Relaxed structures from a DFT study of Mg on Hf's site next to Y on Hf's site in HfO2 (P21/c)

They can include metastable forms and reference structures, such as a clean host or a free molecule. Learned potentials proposed many of the starting structures, and made any amorphous part.

A periodic cell (Hf46MgO96Y, net moment 1 μB), relaxed in HSE06:
144
Lattice="-4.2463 10.3485 -5.2284 4.2463 10.3485 5.2284 11.134 -5.1742 -5.2284" pbc="T T T"
Hf 7.698 7.601 -9.037
O 6.344 6.448 -7.963
O 6.602 3.838 -7.795
O 6.728 9.072 -7.728
O 3.457 6.839 -7.056
O 8.509 1.701 -7.049
Hf 5.096 2.786 -6.758
Hf -0.002 7.992 -6.754
Hf 5.175 7.918 -6.738
Mg 7.171 5.098 -6.391
Hf 7.327 0.209 -6.326
Hf 2.22 5.389 -6.312
Hf 2.213 10.541 -6.325
Hf 7.349 10.575 -6.327
O 8.432 7.009 -6.211
O 9.007 4.339 -6.096
O 9.041 -0.888 -6.022
O 3.905 4.274 -6.007
O 3.929 9.426 -6.025
O -1.198 9.485 -6.009
O 9.09 9.473 -6.02
O 10.899 -3.828 -5.368
O 5.744 1.282 -5.362
O 10.871 1.331 -5.342
O 0.647 6.51 -5.348
O 0.643 11.675 -5.337
O 5.766 11.677 -5.35
O 10.902 11.703 -5.333
O 5.826 6.486 -5.24
O 6.193 3.786 -5.099
O 1.116 9.016 -5.118
O 6.242 9.043 -5.129
O 8.421 6.734 -4.93
O 8.089 11.245 -4.455
O 8.06 0.864 -4.431
O 2.961 6.065 -4.432
O -2.199 11.241 -4.352
O 2.956 11.227 -4.441
Hf 4.682 4.957 -4.153
Y 9.835 4.969 -4.155
Hf 4.647 10.145 -4.164
Hf 9.766 -0.194 -4.141
Hf -0.464 10.147 -4.13
Hf 9.785 10.147 -4.13
Hf 9.812 15.291 -4.121
Hf 6.874 2.362 -3.695
Hf 12.018 2.381 -3.703
Hf 12.068 7.546 -3.688
Hf 1.764 7.554 -3.702
Hf 6.767 7.63 -3.67
Hf 1.785 12.717 -3.714
Hf 6.881 12.72 -3.707
Hf 12.01 12.738 -3.689
O 8.651 -1.728 -3.393
O 3.474 3.476 -3.383
O 8.527 3.458 -3.353
O -1.637 8.63 -3.434
O 3.491 8.64 -3.396
O 8.555 8.688 -3.384
O 3.468 13.843 -3.398
O 8.55 13.843 -3.401
O -1.683 13.726 -3.287
O 5.305 1.24 -2.724
O 10.451 1.24 -2.727
O 0.214 6.439 -2.735
O 5.3 6.442 -2.678
O 10.535 6.493 -2.674
O 0.182 11.643 -2.722
O 5.312 11.592 -2.731
O 10.439 11.581 -2.73
O 5.351 16.786 -2.722
O 5.819 -1.269 -2.509
O 0.687 3.928 -2.498
O 5.785 3.919 -2.484
O 0.672 9.124 -2.526
O 5.803 9.074 -2.505
O 10.912 9.086 -2.504
O 0.708 14.299 -2.496
O 5.79 14.262 -2.491
O 10.971 3.863 -2.448
O 7.755 6.669 -2.081
O 2.514 1.703 -1.801
O 7.638 1.665 -1.809
O 12.793 1.689 -1.83
O 2.509 6.887 -1.799
O 12.831 6.852 -1.829
O 7.642 12.017 -1.84
O 2.522 12.061 -1.835
O 2.547 17.229 -1.838
Hf 9.376 7.941 -1.554
Hf -0.896 2.812 -1.549
Hf 4.22 2.797 -1.518
Hf 9.334 2.804 -1.536
Hf -0.953 8.048 -1.517
Hf 4.206 7.963 -1.502
Hf -0.717 13.232 -1.471
Hf 4.231 13.156 -1.523
Hf 1.332 0.206 -1.079
Hf 1.307 5.416 -1.093
Hf 6.457 5.373 -1.091
Hf 11.601 5.381 -1.083
Hf 1.357 10.553 -1.091
Hf 6.462 10.562 -1.077
Hf 1.367 15.786 -1.064
O 13.312 4.28 -0.776
O 8.123 9.374 -0.776
O 3.076 9.489 -0.801
O 3.05 14.647 -0.788
O 3.002 4.258 -0.741
O 8.135 4.25 -0.749
O 4.868 6.477 -0.091
O 10.018 6.488 -0.11
O 4.899 11.678 -0.116
O -0.097 11.767 -0.142
O 5.343 3.846 0.128
O 0.215 3.854 0.094
O 10.472 3.853 0.127
O 0.316 8.987 0.066
O 5.367 8.999 0.113
O 10.49 8.991 0.104
O 0.275 14.247 0.131
O 5.366 14.192 0.12
O 0.251 19.386 0.105
O 7.25 6.134 0.716
O 2.056 6.026 0.813
O 12.359 6.066 0.787
O 2.115 11.221 0.808
O 7.218 11.234 0.779
O 2.098 16.424 0.791
Hf 3.755 4.942 1.103
Hf 8.926 4.965 1.087
Hf 3.805 10.134 1.095
Hf 8.924 10.112 1.074
Hf 3.81 15.329 1.089
Hf 6.019 7.548 1.526
Hf 11.173 7.538 1.529
Hf 6.028 12.724 1.53
O 2.623 8.627 1.809
O 7.719 8.665 1.849
O 2.618 13.839 1.822
O 4.457 6.43 2.505
O 4.465 11.607 2.494
O 4.933 9.096 2.734
Hf 3.353 7.977 3.699

A periodic cell (Hf46MgO96Y, charge -1), relaxed in HSE06:
144
Lattice="-4.2463 10.3485 -5.2284 4.2463 10.3485 5.2284 11.134 -5.1742 -5.2284" pbc="T T T"
Y 7.713 7.586 -8.958
O 6.142 6.407 -7.916
O 6.65 3.846 -7.776
O 6.622 9.158 -7.687
O 8.528 1.675 -7.064
O 3.387 6.887 -7.039
Hf 5.115 2.82 -6.757
Hf 0.004 7.979 -6.759
Hf 5.152 7.91 -6.739
Mg 7.243 5.172 -6.351
Hf 7.321 0.211 -6.322
Hf 2.213 5.394 -6.315
O 8.488 6.834 -6.29
Hf 2.23 10.562 -6.324
Hf 7.326 10.588 -6.318
O 8.995 -0.907 -6.011
O 9.054 4.237 -5.977
O 3.904 4.289 -6.011
O -1.186 9.442 -6.027
O 3.923 9.454 -6.018
O 9.066 9.505 -6.004
O 10.852 -3.884 -5.412
O 5.751 1.312 -5.351
O 5.758 11.699 -5.355
O 10.902 1.363 -5.344
O 0.638 6.501 -5.347
O 10.998 6.507 -5.338
O 0.65 11.676 -5.341
O 10.902 11.688 -5.335
O 5.762 6.523 -5.232
O 6.199 3.819 -5.1
O 1.138 9.01 -5.118
O 6.246 9.057 -5.112
O 8.383 6.478 -4.877
O 8.085 0.928 -4.452
O 2.949 6.057 -4.429
O -2.156 11.139 -4.41
O 2.965 11.25 -4.447
O 8.085 11.266 -4.443
Hf 9.845 4.934 -4.222
Hf 4.683 4.977 -4.152
Hf 4.654 10.139 -4.158
Hf 9.763 -0.2 -4.137
Hf -0.454 10.125 -4.141
Hf 9.778 10.152 -4.127
Hf 9.813 15.318 -4.108
Hf 6.877 2.393 -3.714
Hf 12.038 2.369 -3.7
Hf 1.77 7.544 -3.696
Hf 12.051 7.529 -3.691
Hf 6.841 7.599 -3.731
Hf 1.767 12.724 -3.694
Hf 6.893 12.73 -3.7
Hf 12.01 12.735 -3.69
O 8.606 -1.706 -3.406
O 3.476 3.481 -3.382
O 8.539 3.612 -3.381
O -1.624 8.61 -3.416
O 3.484 8.649 -3.395
O 8.559 8.719 -3.372
O 3.473 13.842 -3.394
O 8.564 13.851 -3.39
O -1.568 13.782 -3.251
O 10.461 6.426 -2.766
O 5.329 1.263 -2.735
O 10.44 1.299 -2.746
O 0.22 6.414 -2.732
O 5.322 6.443 -2.691
O 0.196 11.61 -2.707
O 5.326 11.596 -2.736
O 10.443 11.584 -2.723
O 5.332 16.781 -2.742
O 5.805 -1.25 -2.506
O 0.686 3.908 -2.506
O 5.788 3.924 -2.483
O 10.927 3.916 -2.519
O 0.684 9.087 -2.49
O 5.815 9.069 -2.511
O 10.914 9.069 -2.498
O 0.743 14.269 -2.451
O 5.795 14.267 -2.499
O 7.739 6.71 -2.04
O 2.527 1.691 -1.814
O 7.66 1.703 -1.848
O 12.774 1.709 -1.828
O 2.526 6.872 -1.804
O 12.773 6.866 -1.829
O 2.544 12.04 -1.836
O 7.652 12.033 -1.831
O 2.548 17.205 -1.845
Hf 9.357 7.956 -1.564
Hf -0.899 2.807 -1.528
Hf 4.221 2.8 -1.518
Hf 9.349 2.828 -1.543
Hf -0.926 7.99 -1.526
Hf 4.23 7.96 -1.516
Hf 4.241 13.154 -1.526
Hf -0.816 13.197 -1.425
Hf 1.34 0.202 -1.065
Hf 1.315 5.386 -1.083
Hf 6.456 5.387 -1.096
Hf 11.591 5.381 -1.092
Hf 1.37 10.557 -1.099
Hf 6.47 10.56 -1.093
Hf 1.359 15.762 -1.07
O 8.134 4.255 -0.754
O 13.278 4.268 -0.784
O 8.134 9.388 -0.772
O 3.066 9.462 -0.79
O 3.049 14.627 -0.778
O 3.006 4.244 -0.73
O 4.888 6.493 -0.099
O 10.01 6.497 -0.141
O 4.905 11.672 -0.127
O 0.161 3.915 0.049
O 5.352 3.849 0.136
O 10.475 3.853 0.105
O 0.275 9.042 0.132
O 5.374 9.008 0.112
O 10.479 9.011 0.111
O 0.241 14.202 0.14
O 5.367 14.186 0.115
O 0.235 19.364 0.103
O 7.247 6.123 0.726
O 2.069 6.024 0.818
O 12.322 6.054 0.787
O 2.13 11.237 0.794
O 7.219 11.232 0.778
O 2.092 16.405 0.792
Hf 3.776 4.927 1.133
Hf 8.918 4.963 1.08
Hf 3.816 10.133 1.094
Hf 8.921 10.121 1.083
Hf 3.801 15.308 1.091
Hf 6.019 7.546 1.528
Hf 11.159 7.545 1.52
Hf 6.03 12.719 1.529
O 2.62 8.64 1.818
O 7.722 8.656 1.837
O 2.604 13.829 1.832
O 4.454 6.423 2.508
O 4.466 11.606 2.482
O 4.932 9.084 2.733
Hf 3.351 7.985 3.711

A periodic cell (Hf46MgO96Y, charge -3), relaxed in HSE06:
144
Lattice="-4.2463 10.3485 -5.2284 4.2463 10.3485 5.2284 11.134 -5.1742 -5.2284" pbc="T T T"
Hf 7.768 7.51 -8.896
O 6.089 6.562 -8.082
O 6.577 4.021 -7.719
O 6.678 9.123 -7.728
O 8.492 6.897 -7.063
O 8.568 1.671 -6.956
O 3.376 6.893 -7.037
Hf 5.147 2.85 -6.758
Hf 5.155 7.92 -6.754
Hf -0.023 7.976 -6.753
Hf 7.336 0.233 -6.314
Hf 2.21 5.394 -6.307
Hf 2.231 10.555 -6.309
Hf 7.335 10.564 -6.315
Mg 7.4 5.328 -6.25
O 9.044 -0.906 -6.008
O 3.898 4.3 -6.025
O 9.107 4.272 -5.999
O -1.199 9.468 -6.03
O 3.937 9.463 -6.023
O 9.042 9.475 -6.022
O 10.905 -3.83 -5.377
O 10.842 11.647 -5.402
O 5.761 1.314 -5.324
O 10.911 1.327 -5.323
O 0.632 6.508 -5.345
O 5.72 6.517 -5.315
O 10.909 6.5 -5.34
O 0.661 11.695 -5.347
O 5.762 11.677 -5.346
O 6.197 3.791 -5.08
O 1.124 9.014 -5.116
O 6.263 9.021 -5.119
O 8.066 0.86 -4.401
O 2.942 6.043 -4.425
O 8.099 6.062 -4.368
O -2.162 11.219 -4.448
O 2.954 11.207 -4.416
O 8.076 11.228 -4.427
Hf 4.712 4.978 -4.179
Hf 9.753 4.956 -4.177
Hf 4.68 10.116 -4.151
Hf 9.79 -0.226 -4.13
Hf -0.437 10.137 -4.135
Hf 9.811 10.148 -4.133
Hf 9.794 15.338 -4.117
Hf 6.884 2.373 -3.709
Hf 12.021 2.376 -3.701
Hf 1.768 7.54 -3.688
Hf 6.913 7.512 -3.739
Hf 12.021 7.541 -3.703
Hf 1.767 12.721 -3.695
Hf 6.906 12.723 -3.697
Y 12.012 12.787 -3.695
O 8.574 -1.678 -3.396
O 8.605 3.446 -3.401
O 3.495 3.471 -3.411
O -1.497 8.648 -3.384
O 3.503 8.619 -3.418
O 8.62 8.652 -3.409
O -1.643 13.824 -3.417
O 3.494 13.797 -3.434
O 8.576 13.831 -3.419
O 5.323 1.256 -2.724
O 10.441 1.267 -2.728
O 0.232 6.399 -2.727
O 5.336 6.429 -2.717
O 10.46 6.44 -2.725
O 0.203 11.599 -2.727
O 5.322 11.603 -2.739
O 10.376 11.561 -2.662
O 5.314 16.783 -2.73
O 5.791 -1.249 -2.495
O 0.688 3.899 -2.486
O 5.809 3.925 -2.485
O 10.917 3.917 -2.501
O 0.766 9.096 -2.481
O 5.804 9.104 -2.504
O 10.955 9.08 -2.497
O 0.673 14.252 -2.502
O 5.792 14.276 -2.504
O 2.531 1.715 -1.822
O 7.633 1.718 -1.791
O 12.758 1.714 -1.82
O 2.532 6.879 -1.806
O 7.629 6.91 -1.793
O 12.78 6.868 -1.821
O 2.525 12.051 -1.823
O 7.623 12.083 -1.807
O 2.508 17.233 -1.814
Hf -0.892 2.805 -1.52
Hf 4.238 2.813 -1.534
Hf 9.355 2.803 -1.531
Hf -0.897 8.001 -1.502
Hf 4.248 7.976 -1.536
Hf 9.36 7.98 -1.538
Hf -0.97 13.113 -1.533
Hf 4.241 13.14 -1.537
Hf 1.322 0.216 -1.095
Hf 1.329 5.386 -1.078
Hf 6.46 5.398 -1.091
Hf 11.572 5.39 -1.095
Hf 1.337 10.557 -1.08
Hf 6.472 10.573 -1.101
Hf 1.321 15.721 -1.076
O 3.053 4.298 -0.793
O 8.174 4.31 -0.806
O 13.243 4.277 -0.798
O 3.075 9.479 -0.802
O 8.179 9.482 -0.801
O 3.061 14.622 -0.834
O 4.892 6.509 -0.116
O 9.986 6.502 -0.119
O 4.897 11.677 -0.123
O 0.175 19.452 0.021
O 10.472 3.84 0.114
O 0.236 3.851 0.122
O 5.367 3.85 0.12
O 0.296 9.017 0.127
O 5.379 9.013 0.107
O 10.478 9.005 0.116
O 0.227 14.181 0.123
O 5.366 14.183 0.11
O 7.196 6.039 0.809
O 2.09 6.06 0.801
O 12.291 6.058 0.789
O 2.098 11.23 0.797
O 7.201 11.219 0.802
O 2.092 16.305 0.761
Hf 3.794 4.952 1.099
Hf 8.919 4.962 1.085
Hf 3.806 10.131 1.078
Hf 8.925 10.139 1.084
Hf 3.78 15.301 1.076
Hf 6.015 7.543 1.527
Hf 11.146 7.554 1.534
Hf 6.035 12.73 1.529
O 2.613 8.644 1.814
O 7.736 8.632 1.811
O 2.624 13.786 1.813
O 4.45 6.43 2.484
O 4.464 11.596 2.486
O 4.936 9.086 2.702
Hf 3.341 7.991 3.705

A periodic cell (Hf46MgO96Y, net moment 1 μB), relaxed in DD-r2SCAN (22% exact exchange):
144
Lattice="-4.2408 10.328 -5.2028 4.2408 10.328 5.2028 11.0645 -5.164 -5.2028" pbc="T T T"
Hf 7.636 7.585 -8.989
O 6.283 6.433 -7.919
O 6.555 3.833 -7.76
O 6.679 9.054 -7.693
O 8.435 1.717 -6.996
O 3.407 6.844 -7.005
Hf 5.057 2.778 -6.724
Hf 5.132 7.899 -6.705
Hf -0.019 7.973 -6.719
Mg 7.119 5.092 -6.368
Hf 7.274 0.205 -6.295
Hf 2.19 5.374 -6.281
Hf 2.184 10.517 -6.294
Hf 7.295 10.55 -6.296
O 8.365 7.006 -6.206
O 8.955 4.352 -6.089
O 8.996 -0.867 -6.01
O 3.884 4.283 -5.994
O 3.906 9.425 -6.011
O -1.196 9.484 -5.994
O 9.037 9.462 -6.002
O 10.826 -3.822 -5.335
O 5.696 1.281 -5.331
O 10.797 1.331 -5.31
O 0.624 6.498 -5.316
O 0.62 11.653 -5.307
O 5.717 11.654 -5.318
O 10.828 11.68 -5.303
O 5.783 6.473 -5.215
O 6.159 3.779 -5.079
O 1.103 8.996 -5.097
O 6.204 9.022 -5.108
O 8.361 6.728 -4.929
O 7.995 0.84 -4.391
O 2.924 6.035 -4.394
O 2.916 11.184 -4.401
O 8.026 11.207 -4.419
O -2.209 11.203 -4.316
Hf 9.711 -0.192 -4.119
Hf 4.651 4.949 -4.133
Y 9.766 4.969 -4.136
Hf -0.471 10.13 -4.108
Hf 4.616 10.127 -4.141
Hf 9.729 10.129 -4.109
Hf 9.756 15.263 -4.1
Hf 6.828 2.357 -3.679
Hf 11.947 2.381 -3.686
Hf 1.744 7.542 -3.684
Hf 12 7.534 -3.672
Hf 6.727 7.616 -3.655
Hf 1.767 12.695 -3.697
Hf 6.837 12.697 -3.689
Hf 11.942 12.715 -3.671
O 8.614 -1.745 -3.395
O 8.49 3.428 -3.354
O 3.463 3.45 -3.384
O -1.622 8.592 -3.436
O 3.479 8.603 -3.395
O 8.513 8.66 -3.376
O 3.456 13.799 -3.396
O 8.514 13.796 -3.401
O -1.674 13.69 -3.285
O 5.266 1.234 -2.706
O 10.387 1.235 -2.708
O 0.198 6.426 -2.714
O 5.265 6.428 -2.662
O 10.476 6.481 -2.66
O 0.172 11.617 -2.707
O 5.273 11.567 -2.712
O 10.376 11.556 -2.711
O 5.311 16.751 -2.705
O 5.791 -1.266 -2.501
O 0.686 3.923 -2.49
O 5.758 3.912 -2.477
O 0.67 9.106 -2.517
O 5.774 9.057 -2.495
O 10.861 9.069 -2.496
O 5.764 14.235 -2.483
O 0.705 14.271 -2.489
O 10.916 3.858 -2.44
O 7.715 6.651 -2.076
O 2.484 1.718 -1.776
O 7.581 1.681 -1.782
O 12.715 1.701 -1.806
O 2.479 6.892 -1.773
O 12.752 6.858 -1.801
O 7.59 12.008 -1.815
O 2.493 12.057 -1.808
O 2.517 17.213 -1.811
Hf -0.89 2.803 -1.54
Hf 4.198 2.788 -1.51
Hf 9.288 2.793 -1.526
Hf 4.183 7.944 -1.493
Hf 9.329 7.923 -1.547
Hf -0.95 8.029 -1.51
Hf 4.21 13.127 -1.514
Hf -0.714 13.203 -1.468
Hf 1.322 0.202 -1.075
Hf 1.296 5.402 -1.087
Hf 6.422 5.357 -1.086
Hf 11.543 5.367 -1.08
Hf 1.346 10.53 -1.087
Hf 6.425 10.538 -1.072
Hf 1.357 15.75 -1.058
O 2.999 4.268 -0.754
O 8.106 4.254 -0.759
O 13.26 4.289 -0.791
O 8.088 9.363 -0.782
O 3.075 9.491 -0.815
O 3.049 14.637 -0.8
O 4.84 6.466 -0.087
O 9.964 6.476 -0.107
O -0.1 11.747 -0.14
O 4.869 11.656 -0.109
O 0.223 3.843 0.091
O 5.326 3.836 0.123
O 10.43 3.842 0.122
O 0.317 8.969 0.062
O 5.347 8.978 0.109
O 10.446 8.971 0.099
O 0.281 14.217 0.126
O 5.348 14.162 0.116
O 0.258 19.343 0.101
O 7.21 6.11 0.724
O 2.036 5.997 0.825
O 12.288 6.033 0.8
O 2.093 11.177 0.822
O 7.174 11.194 0.792
O 2.077 16.369 0.806
Hf 3.742 4.937 1.097
Hf 8.891 4.957 1.082
Hf 3.792 10.117 1.091
Hf 8.885 10.093 1.071
Hf 3.798 15.301 1.086
Hf 5.993 7.536 1.52
Hf 11.122 7.526 1.521
Hf 6.003 12.701 1.523
O 2.63 8.59 1.782
O 7.699 8.632 1.829
O 2.63 13.79 1.796
O 4.438 6.414 2.497
O 4.446 11.581 2.487
O 4.924 9.079 2.716
Hf 3.35 7.957 3.681

A periodic cell (Hf46MgO96Y, charge -1), relaxed in DD-r2SCAN (22% exact exchange):
144
Lattice="-4.2408 10.328 -5.2028 4.2408 10.328 5.2028 11.0645 -5.164 -5.2028" pbc="T T T"
Y 7.648 7.569 -8.904
O 6.077 6.389 -7.866
O 6.599 3.842 -7.739
O 6.567 9.144 -7.648
O 8.449 1.692 -7.012
O 3.331 6.894 -6.986
Hf 5.071 2.813 -6.721
Hf 5.102 7.895 -6.701
Hf -0.017 7.962 -6.722
Hf 7.262 0.21 -6.29
Mg 7.186 5.167 -6.323
Hf 2.179 5.381 -6.281
O 8.414 6.837 -6.266
Hf 2.195 10.54 -6.292
Hf 7.267 10.566 -6.284
O 8.944 -0.884 -5.997
O 8.999 4.25 -5.966
O 3.876 4.299 -5.995
O -1.186 9.447 -6.013
O 3.894 9.454 -6.001
O 9.011 9.499 -5.987
O 10.773 -3.876 -5.376
O 5.697 1.313 -5.317
O 10.822 1.363 -5.31
O 0.61 6.491 -5.312
O 10.92 6.498 -5.308
O 0.621 11.657 -5.308
O 5.704 11.678 -5.321
O 10.823 11.667 -5.302
O 5.709 6.514 -5.203
O 6.159 3.814 -5.077
O 1.121 8.992 -5.095
O 6.202 9.038 -5.087
O 8.314 6.461 -4.855
O 8.017 0.912 -4.413
O 2.906 6.028 -4.388
O -2.175 11.095 -4.369
O 2.921 11.211 -4.406
O 8.017 11.227 -4.404
Hf 9.781 4.931 -4.204
Hf 9.704 -0.195 -4.114
Hf 4.647 4.97 -4.13
Hf -0.464 10.11 -4.118
Hf 4.618 10.123 -4.133
Hf 9.718 10.136 -4.104
Hf 9.751 15.291 -4.085
Hf 6.826 2.393 -3.695
Hf 11.963 2.369 -3.681
Hf 1.746 7.533 -3.675
Hf 11.977 7.519 -3.672
Hf 6.793 7.586 -3.712
Hf 1.744 12.704 -3.674
Hf 6.843 12.709 -3.68
Hf 11.938 12.714 -3.67
O 8.564 -1.719 -3.405
O 3.459 3.457 -3.38
O 8.49 3.598 -3.374
O -1.612 8.571 -3.417
O 3.467 8.614 -3.392
O 8.514 8.689 -3.367
O 3.455 13.799 -3.388
O 8.523 13.804 -3.389
O -1.559 13.742 -3.247
O 5.285 1.26 -2.714
O 10.371 1.297 -2.726
O 0.201 6.401 -2.71
O 5.28 6.429 -2.672
O 10.392 6.413 -2.75
O 0.18 11.587 -2.688
O 5.282 11.573 -2.714
O 10.374 11.561 -2.703
O 5.288 16.747 -2.721
O 5.773 -1.244 -2.496
O 0.679 3.904 -2.495
O 5.754 3.919 -2.472
O 10.868 3.912 -2.51
O 0.678 9.073 -2.48
O 5.781 9.055 -2.498
O 10.856 9.054 -2.489
O 5.763 14.242 -2.489
O 0.736 14.245 -2.442
O 7.686 6.705 -2.02
O 2.491 1.709 -1.784
O 7.602 1.718 -1.822
O 12.69 1.725 -1.802
O 2.491 6.879 -1.775
O 12.687 6.874 -1.8
O 2.509 12.038 -1.806
O 7.594 12.026 -1.804
O 2.512 17.193 -1.813
Hf 9.306 7.939 -1.555
Hf -0.901 2.799 -1.516
Hf 4.194 2.793 -1.508
Hf 9.297 2.821 -1.531
Hf 4.202 7.943 -1.505
Hf -0.927 7.973 -1.518
Hf 4.214 13.126 -1.514
Hf -0.816 13.169 -1.42
Hf 1.325 0.2 -1.058
Hf 1.3 5.373 -1.075
Hf 6.415 5.373 -1.087
Hf 11.526 5.368 -1.086
Hf 1.355 10.535 -1.092
Hf 6.429 10.538 -1.085
Hf 1.344 15.729 -1.061
O 8.099 4.261 -0.758
O 13.22 4.279 -0.796
O 8.097 9.384 -0.778
O 3.061 9.466 -0.801
O 3.043 14.619 -0.788
O 3 4.258 -0.741
O 4.854 6.483 -0.092
O 9.951 6.487 -0.134
O 4.87 11.652 -0.118
O 0.163 3.906 0.049
O 5.33 3.841 0.134
O 10.428 3.845 0.102
O 0.274 9.024 0.127
O 5.35 8.989 0.111
O 10.431 8.993 0.108
O 0.243 14.173 0.136
O 5.344 14.157 0.113
O 0.237 19.323 0.1
O 7.199 6.097 0.74
O 2.044 5.996 0.833
O 12.247 6.024 0.803
O 2.103 11.195 0.81
O 7.169 11.193 0.794
O 2.065 16.352 0.81
Hf 3.76 4.925 1.129
Hf 8.877 4.957 1.078
Hf 3.798 10.117 1.092
Hf 8.878 10.105 1.082
Hf 3.784 15.282 1.09
Hf 5.989 7.536 1.525
Hf 11.104 7.534 1.514
Hf 5.999 12.699 1.524
O 2.623 8.604 1.793
O 7.699 8.623 1.816
O 2.609 13.782 1.809
O 4.43 6.41 2.504
O 4.441 11.583 2.478
O 4.918 9.07 2.719
Hf 3.343 7.966 3.695

A periodic cell (Hf46MgO96Y, charge -3), relaxed in DD-r2SCAN (22% exact exchange):
144
Lattice="-4.2408 10.328 -5.2028 4.2408 10.328 5.2028 11.0645 -5.164 -5.2028" pbc="T T T"
Hf 7.702 7.497 -8.85
O 6.032 6.546 -8.034
O 6.527 4.019 -7.683
O 6.628 9.107 -7.695
O 3.325 6.901 -6.984
O 8.414 6.901 -7.006
O 8.49 1.693 -6.897
Hf 5.105 2.843 -6.723
Hf 5.11 7.904 -6.719
Hf -0.04 7.958 -6.718
Hf 7.279 0.229 -6.282
Hf 2.179 5.382 -6.275
Hf 2.2 10.533 -6.278
Hf 7.279 10.54 -6.284
Mg 7.341 5.316 -6.217
O 8.998 -0.882 -5.998
O 3.874 4.311 -6.012
O 9.061 4.29 -5.99
O -1.194 9.473 -6.019
O 3.914 9.467 -6.011
O 8.994 9.476 -6.011
O 10.767 11.626 -5.371
O 10.83 -3.822 -5.344
O 5.711 1.316 -5.292
O 10.835 1.327 -5.292
O 0.607 6.498 -5.311
O 5.673 6.507 -5.286
O 10.834 6.489 -5.307
O 0.636 11.674 -5.314
O 5.712 11.657 -5.313
O 6.161 3.785 -5.061
O 1.111 8.995 -5.096
O 6.222 9.002 -5.098
O 7.998 0.837 -4.36
O 2.903 6.013 -4.385
O -2.178 11.176 -4.407
O 2.912 11.166 -4.375
O 8.009 11.185 -4.386
O 8.026 6.024 -4.322
Hf 9.693 4.95 -4.156
Hf 4.68 4.971 -4.158
Hf 9.732 -0.221 -4.11
Hf -0.444 10.121 -4.113
Hf 4.646 10.101 -4.129
Hf 9.752 10.131 -4.113
Hf 9.736 15.311 -4.096
Hf 6.839 2.373 -3.691
Hf 11.95 2.375 -3.682
Hf 1.747 7.529 -3.67
Hf 6.866 7.502 -3.72
Hf 11.951 7.529 -3.684
Hf 1.747 12.7 -3.677
Hf 6.86 12.701 -3.679
Y 11.943 12.766 -3.677
O 8.535 -1.693 -3.398
O 3.483 3.445 -3.412
O 8.57 3.415 -3.404
O -1.475 8.603 -3.39
O 3.489 8.584 -3.418
O 8.582 8.614 -3.41
O 3.483 13.749 -3.435
O -1.63 13.774 -3.417
O 8.541 13.782 -3.422
O 5.283 1.252 -2.704
O 10.376 1.262 -2.708
O 0.216 6.385 -2.706
O 5.295 6.415 -2.699
O 10.393 6.425 -2.707
O 0.188 11.576 -2.707
O 5.282 11.578 -2.719
O 5.274 16.748 -2.71
O 10.311 11.535 -2.644
O 5.761 -1.244 -2.487
O 0.683 3.894 -2.479
O 5.78 3.92 -2.478
O 10.863 3.911 -2.493
O 0.763 9.083 -2.473
O 5.776 9.088 -2.497
O 10.9 9.065 -2.49
O 0.669 14.227 -2.494
O 5.763 14.25 -2.496
O 2.499 1.734 -1.794
O 7.575 1.738 -1.763
O 12.677 1.731 -1.792
O 2.501 6.886 -1.778
O 7.571 6.92 -1.763
O 12.697 6.876 -1.792
O 2.494 12.05 -1.794
O 7.568 12.079 -1.78
O 2.475 17.222 -1.783
Hf -0.89 2.796 -1.512
Hf 4.215 2.805 -1.525
Hf 9.306 2.795 -1.522
Hf -0.895 7.984 -1.493
Hf 4.224 7.957 -1.527
Hf 9.31 7.961 -1.529
Hf -0.968 13.084 -1.523
Hf 4.218 13.113 -1.528
Hf 1.313 0.214 -1.09
Hf 1.317 5.372 -1.071
Hf 6.424 5.385 -1.085
Hf 11.51 5.377 -1.089
Hf 1.326 10.535 -1.074
Hf 6.436 10.549 -1.095
Hf 1.31 15.687 -1.07
O 3.05 4.31 -0.805
O 8.147 4.324 -0.82
O 13.19 4.29 -0.814
O 3.073 9.482 -0.816
O 8.151 9.484 -0.814
O 3.061 14.619 -0.85
O 4.861 6.498 -0.11
O 9.931 6.494 -0.111
O 4.867 11.656 -0.116
O 0.18 19.413 0.016
O 0.241 3.84 0.117
O 5.349 3.841 0.114
O 10.427 3.831 0.109
O 0.3 8.996 0.122
O 5.36 8.993 0.101
O 10.433 8.987 0.111
O 0.231 14.149 0.116
O 5.347 14.154 0.106
O 2.067 6.027 0.817
O 7.148 6.006 0.825
O 12.219 6.026 0.805
O 2.076 11.187 0.813
O 7.154 11.176 0.818
O 2.066 16.245 0.781
Hf 3.78 4.946 1.095
Hf 8.881 4.956 1.081
Hf 3.793 10.114 1.074
Hf 8.886 10.122 1.08
Hf 3.767 15.275 1.073
Hf 5.989 7.532 1.52
Hf 11.093 7.543 1.527
Hf 6.009 12.709 1.522
O 2.621 8.606 1.787
O 7.718 8.594 1.785
O 2.633 13.735 1.785
O 4.43 6.416 2.478
O 4.443 11.572 2.48
O 4.927 9.071 2.684
Hf 3.338 7.972 3.687
